According to collision theory for hard spheres 5 Å across, Al(CH3)3 + BH3 → AlH(CH3)2 + BH2CH3 (gas-phase ligand exchange) (remark: not checked against measurements; no saddle was found, and the real rate may be far lower; the pair may be trapped as a complex) has an upper bound on log10 k_HPL at 100 °C (k in cm³/molecule/s) of -9.2, an upper bound on log10 k_HPL at 200 °C (k in cm³/molecule/s) of -9.1, an upper bound on log10 k_HPL at 300 °C (k in cm³/molecule/s) of -9.1 and an upper bound on log10 k_HPL at 400 °C (k in cm³/molecule/s) of -9.1.
According to collision-limit rate theory on PW6B95-D3(BJ)//ωB97X-D3(BJ), HfCl4 + AlI3 → HfCl3I + AlClI2 (gas-phase ligand exchange) (remark: not checked against measurements; no saddle was found, and the real rate may be far lower) has an upper bound on log10 k_HPL at 100 °C (k in cm³/molecule/s) of -10.0, an upper bound on log10 k_HPL at 200 °C (k in cm³/molecule/s) of -9.9, an upper bound on log10 k_HPL at 300 °C (k in cm³/molecule/s) of -9.8 and an upper bound on log10 k_HPL at 400 °C (k in cm³/molecule/s) of -9.8.
At the collision-limit rate theory on ωB97M-V//ωB97X-D3(BJ) level, HfI4 + Al(CH3)2Cl → HfClI3 + Al(CH3)2I (gas-phase ligand exchange) (remark: not checked against measurements; no saddle was found, and the real rate may be far lower) shows an upper bound on log10 k_HPL at 100 °C (k in cm³/molecule/s) of -9.6, an upper bound on log10 k_HPL at 200 °C (k in cm³/molecule/s) of -9.6, an upper bound on log10 k_HPL at 300 °C (k in cm³/molecule/s) of -9.5 and an upper bound on log10 k_HPL at 400 °C (k in cm³/molecule/s) of -9.5.
According to collision-limit rate theory on ωB97M-V//ωB97X-D3(BJ), the gas-phase ligand exchange ScCp2Cl + BH3 → ScHCp2 + BH2Cl (remark: not checked against measurements; no saddle was found, and the real rate may be far lower) has an upper bound on log10 k_HPL at 100 °C (k in cm³/molecule/s) of -24.8, an upper bound on log10 k_HPL at 200 °C (k in cm³/molecule/s) of -21.3, an upper bound on log10 k_HPL at 300 °C (k in cm³/molecule/s) of -19.1 and an upper bound on log10 k_HPL at 400 °C (k in cm³/molecule/s) of -17.5.
According to collision-limit rate theory on PW6B95-D3(BJ)//ωB97X-D3(BJ), the protonolysis reaction AlF3 + (CH3)2NNH2 → Al(CH3N(CH3)NH)F2 + HF in the gas phase (remark: the same calculation in ωB97M-V missed its lab check on rates; no saddle was found, and the real rate may be far lower; the pair may be trapped as a complex) has an upper bound on log10 k_HPL at 100 °C (k in cm³/molecule/s) of -17.8, an upper bound on log10 k_HPL at 200 °C (k in cm³/molecule/s) of -16.1, an upper bound on log10 k_HPL at 300 °C (k in cm³/molecule/s) of -15.0 and an upper bound on log10 k_HPL at 400 °C (k in cm³/molecule/s) of -14.2.
At the collision-limit rate theory on PW6B95-D3(BJ)//ωB97X-D3(BJ) level, the homogeneous gas reaction HfCl4 + SiCl2 → Hf(SiCl3)Cl3 (bond insertion) (remark: the same calculation in ωB97M-V missed its lab check on rates; no saddle was found, and the real rate may be far lower; may be far slower at low pressure; the bond is only partly broken in the product) shows an upper bound on log10 k_HPL at 100 °C (k in cm³/molecule/s) of -9.7, an upper bound on log10 k_HPL at 200 °C (k in cm³/molecule/s) of -10.1, an upper bound on log10 k_HPL at 300 °C (k in cm³/molecule/s) of -10.7 and an upper bound on log10 k_HPL at 400 °C (k in cm³/molecule/s) of -11.1.
According to collision-limit rate theory on r2SCAN-D4//ωB97X-D3(BJ), the gas-phase oxidative-addition pathway from Ni(CO)3 + SiH2Cl2 to NiH(SiHCl2)(CO)3 (remark: the same calculation in ωB97M-V missed its lab check on rates; no saddle was found, and the real rate may be far lower; may be far slower at low pressure; the bond is only partly broken in the product) has an upper bound on log10 k_HPL at 100 °C (k in cm³/molecule/s) of -9.7, an upper bound on log10 k_HPL at 200 °C (k in cm³/molecule/s) of -10.3, an upper bound on log10 k_HPL at 300 °C (k in cm³/molecule/s) of -10.8 and an upper bound on log10 k_HPL at 400 °C (k in cm³/molecule/s) of -11.3.
At the collision theory for hard spheres 5 Å across level, the gas-phase abstraction Pt(MeCp)(CH3)3 + OH → Pt(MeCp)(CH2)(CH3)2 + H2O (remark: not checked against measurements; no saddle was found, and the real rate may be far lower) shows an upper bound on log10 k_HPL at 100 °C (k in cm³/molecule/s) of -9.3, an upper bound on log10 k_HPL at 200 °C (k in cm³/molecule/s) of -9.2, an upper bound on log10 k_HPL at 300 °C (k in cm³/molecule/s) of -9.2 and an upper bound on log10 k_HPL at 400 °C (k in cm³/molecule/s) of -9.1.
According to collision-limit rate theory on CCSD(T)//ωB97X-D3(BJ), the gas-phase formation of Cu(NH2NH) and HI from CuI and N2H4 by protonolysis (remark: the same calculation in ωB97M-V missed its lab check on rates; no saddle was found, and the real rate may be far lower; the pair may be trapped as a complex) has an upper bound on log10 k_HPL at 100 °C (k in cm³/molecule/s) of -34.7, an upper bound on log10 k_HPL at 200 °C (k in cm³/molecule/s) of -29.2, an upper bound on log10 k_HPL at 300 °C (k in cm³/molecule/s) of -25.6 and an upper bound on log10 k_HPL at 400 °C (k in cm³/molecule/s) of -23.1.
According to collision-limit rate theory on PW6B95-D3(BJ)//ωB97X-D3(BJ), the gas-phase formation of Al(NH2NH)(CH3)2 and HCl from Al(CH3)2Cl and N2H4 by protonolysis (remark: the same calculation in ωB97M-V missed its lab check on rates; no saddle was found, and the real rate may be far lower; the pair may be trapped as a complex; a second search found a slower path, over a saddle) has an upper bound on log10 k_HPL at 100 °C (k in cm³/molecule/s) of -20.7, an upper bound on log10 k_HPL at 200 °C (k in cm³/molecule/s) of -18.4, an upper bound on log10 k_HPL at 300 °C (k in cm³/molecule/s) of -16.9 and an upper bound on log10 k_HPL at 400 °C (k in cm³/molecule/s) of -15.9.
According to collision-limit rate theory on PBE0-D3(BJ)//ωB97X-D3(BJ), MoO2Br2 + Al(CH3)2Cl → MoO2BrCl + Al(CH3)2Br (gas-phase ligand exchange) (remark: not checked against measurements; no saddle was found, and the real rate may be far lower) has an upper bound on log10 k_HPL at 100 °C (k in cm³/molecule/s) of -10.2, an upper bound on log10 k_HPL at 200 °C (k in cm³/molecule/s) of -10.0, an upper bound on log10 k_HPL at 300 °C (k in cm³/molecule/s) of -9.9 and an upper bound on log10 k_HPL at 400 °C (k in cm³/molecule/s) of -9.8.
According to collision-limit rate theory on ωB97M-V//ωB97X-D3(BJ), TaF5 + BH3 → TaHF4 + BH2F (gas-phase ligand exchange) (remark: not checked against measurements; no saddle was found, and the real rate may be far lower) has an upper bound on log10 k_HPL at 100 °C (k in cm³/molecule/s) of -11.0, an upper bound on log10 k_HPL at 200 °C (k in cm³/molecule/s) of -10.3, an upper bound on log10 k_HPL at 300 °C (k in cm³/molecule/s) of -10.0 and an upper bound on log10 k_HPL at 400 °C (k in cm³/molecule/s) of -9.7.
At the collision theory for hard spheres 5 Å across level, B(CH3)3 + BH3 → BH(CH3)2 + BH2CH3 (gas-phase ligand exchange) (remark: not checked against measurements; no saddle was found, and the real rate may be far lower) shows an upper bound on log10 k_HPL at 100 °C (k in cm³/molecule/s) of -9.2, an upper bound on log10 k_HPL at 200 °C (k in cm³/molecule/s) of -9.1, an upper bound on log10 k_HPL at 300 °C (k in cm³/molecule/s) of -9.1 and an upper bound on log10 k_HPL at 400 °C (k in cm³/molecule/s) of -9.1.
At the collision-limit rate theory on r2SCAN-D4//ωB97X-D3(BJ) level, TiI4 + BH3 → TiHI3 + BH2I (gas-phase ligand exchange) (remark: not checked against measurements; no saddle was found, and the real rate may be far lower) shows an upper bound on log10 k_HPL at 100 °C (k in cm³/molecule/s) of -21.9, an upper bound on log10 k_HPL at 200 °C (k in cm³/molecule/s) of -18.7, an upper bound on log10 k_HPL at 300 °C (k in cm³/molecule/s) of -16.6 and an upper bound on log10 k_HPL at 400 °C (k in cm³/molecule/s) of -15.1.
At the collision-limit rate theory on ωB97M-V//ωB97X-D3(BJ) level, the gas-phase ligand exchange Ni(CH2CHCH2)Cp + Al(CH3)2Cl → NiCpCl + Al(CH2CHCH2)(CH3)2 (remark: not checked against measurements; no saddle was found, and the real rate may be far lower; one step's saddle wasn't found in DFT; needs a change of spin, so may be far slower) shows a triplet-channel upper bound on log₁₀[k∞(100 °C)/(cm³ molecule⁻¹ s⁻¹)] of -20.2, a triplet-channel upper bound on log₁₀[k∞(200 °C)/(cm³ molecule⁻¹ s⁻¹)] of -17.7, a triplet-channel upper bound on log₁₀[k∞(300 °C)/(cm³ molecule⁻¹ s⁻¹)] of -16.1 and a triplet-channel upper bound on log₁₀[k∞(400 °C)/(cm³ molecule⁻¹ s⁻¹)] of -14.9.
At the collision-limit rate theory on PBE0-D3(BJ)//ωB97X-D3(BJ) level, ScBr3 + Si2H6 → ScHBr2 + SiH3SiH2Br (gas-phase ligand exchange) (remark: not checked against measurements; no saddle was found, and the real rate may be far lower) shows an upper bound on log10 k_HPL at 100 °C (k in cm³/molecule/s) of -27.3, an upper bound on log10 k_HPL at 200 °C (k in cm³/molecule/s) of -23.1, an upper bound on log10 k_HPL at 300 °C (k in cm³/molecule/s) of -20.3 and an upper bound on log10 k_HPL at 400 °C (k in cm³/molecule/s) of -18.4.